{"formula": "orthorhombic MnP", "sg": "#62", "case": "(100)-oriented surface, 7.8 Å slab", "xc": "DFT-PBE", "work function Φ [eV]": 4.84}
{"formula": "Al2InGaTeSe3", "sg": "Cm", "xc": "PBE+D3(BJ)", "average layer-to-layer distance [angstrom]": 8.261}
{"formula": "Ti5Ge3", "sg": "#193", "case": "Ta-on-Ti substitution (8-fold site), 1/20 substitution", "xc": "DFT-PBEsol", "energy of substitution [eV]": 0.61}
{"formula": "B33 HfNi", "xc": "PET-OMAD-S (machine-learned potential)", "mean atomic volume [Å³/atom]": 15.8}
{"formula": "D024 HfPd3", "sg": "P63/mmc", "xc": "DFT-r2SCAN", "DOS near EF (about ±0.4 eV) [states/eV per atom]": 0.147}
{"formula": "PbHg2Zn3Se6", "sg": "#8", "xc": "PET-MAD-S 1.6 (machine-learned potential)", "modulus of rigidity (Hill average) [GPa]": 10.73, "Young's modulus E in the Hill approximation [GPa]": 28.82, "frequency of the highest optical mode at Γ in the computed cell [cm⁻¹]": 213.2, "ν (Hill average)": 0.342, "polycrystalline P-wave velocity [km s⁻¹]": 2.604, "speed of sound (shear waves, polycrystal) [km s⁻¹]": 1.275}
{"formula": "ordered Hf0.25Zr0.25Ti0.5O2", "sg": "#115", "xc": "PET-MAD-S 1.6 (machine-learned potential)", "mean atomic volume [Å³/atom]": 10.6}
{"formula": "ordered Ge2Sn0.5Si0.5N4", "sg": "#6", "xc": "MACE-MPA-0 (machine-learned potential)", "ΔHf [eV atom⁻¹]": -0.19}
{"formula": "Si3Ge2Sn", "sg": "#156", "case": "P-on-Ge substitution (next to 4 Si), ε_biaxial = +1%, strain plane (0001) in the ordered-cell basis, doping level 1/8", "xc": "DFT-PBEsol", "remark": "doubtful: the moment doesn't fit the electron count, so bands are partly filled on this k-mesh", "calculated E_LUMO − E_HOMO [eV]": 0.000}
{"formula": "C16 Zr2Ni", "sg": "I4/mcm", "case": "(101) surface, 6.1 Å film", "xc": "DFT-r2SCAN", "remark": "doubtful: it includes the strain energy of another functional's geometry", "surface energy [J/m²]": 1.85}
{"formula": "Ca2Au2Pb", "sg": "#127", "case": "(100)-oriented surface, 7.8 Å slab", "xc": "DFT-PBE", "remark": "doubtful", "DOS near EF (about ±0.2 eV) [states/eV per atom]": 0.593}
{"formula": "Mo3CrN4", "sg": "#187", "case": "(11-20)-oriented surface, 5.6 Å slab", "xc": "DFT-PBEsol", "remark": "doubtful", "DOS near EF (about ±0.2 eV) [states/eV per atom]": 0.605}
{"formula": "Ba2Si", "sg": "#225", "case": "(111)-oriented surface, 18.5 Å slab", "xc": "DFT-r2SCAN", "ionisation energy [eV]": 1.93}
{"formula": "FePtNi", "sg": "#156", "case": "biaxially strained by -1% in the (0001) plane", "xc": "DFT-PBE", "unit-cell parameter a [angstrom]": 2.647, "lattice constant c [angstrom]": 6.408}
{"formula": "alpha-ZnP2", "case": "(001)-oriented surface, 9.2 Å slab", "xc": "DFT-PBE", "EA [eV]": 3.56}
{"formula": "Sb2SeTe2", "sg": "#166", "case": "two-dimensional structure, 3 monolayers", "xc": "SevenNet-0+D3(BJ) (machine-learned potential)", "cleavage energy Ecl [J/m²]": 0.47}